According to r2SCAN, ScTiCoNiAs₂ in R3m has a shear modulus of 86 GPa and a modulus of elasticity of 217 GPa. At the HSE06 level, Cs₅RbIn₂Bi₂As₂ in Cm shows a computed bandgap energy of 0.9 eV. At the r2SCAN level, the (110) surface plane of ZnCoRhO₄ in Imma (spin polarization neglected) (remark: may be polar) shows a surface energy σ of 2.1 J/m². At the r2SCAN level, the (112) surface plane of Cs₂Zn₃Te₄ in Ibam shows a surface energy σ of 0.2 J/m². According to r2SCAN, the (202̄1) surface plane of Mo₂SiAs in P6̄m2 has a surface energy σ of 2.1 J/m². According to r²SCAN+U, MgMnTi₂O₆ in R3 has a formation energy from the elements of -3.0 eV per atom. According to r2SCAN, the (201) surface plane of NaY₂Mg₂AsS₄ in C2/m has a surface energy σ of 0.6 J/m². At the PBEsol level, W6Mo4Tc3Al in P4/mmm shows a shear modulus of 135 GPa and a modulus of elasticity of 350 GPa.